First-principles data

Calculations on Si5GeN8 in Pm with GGA-PBE yield a heat of formation of -0.91 eV per atom.